Task: estimate the r2SCAN with the coupling to phonons result for Mg3B4 [R-3m, #166] (spin-orbit: if heavy).
Answer: Sommerfeld constant from r2SCAN with any spin-orbit coupling correction included 5.97 mJ/(mol K²)

Task: estimate the DFT (r2SCAN) result for Al20Si4P15 [Pmma, #51].
Answer: intermediate-to-maximum principal plasma frequency ratio 0.80, fraction of incident solar radiation absorbed by a flat surface 67 %, luminous transmittance in daylight (200 nm film) 0.00 %, −ε1/ε2 at 555 nm 0.00, R(555 nm) 30 % and polarization-dependent reflectance difference (555 nm) 14 points

Q: What does r2SCAN+U, with HSE06's ε∞ give for CuTa2O6 [P21/c, #14]?
A: The static relative permittivity is 31.3.

Task: estimate the DFT (r2SCAN) result for Rb2ZnAlAs2Br [Cmme, #67].
Answer: shear modulus 17 GPa and tensile modulus 42 GPa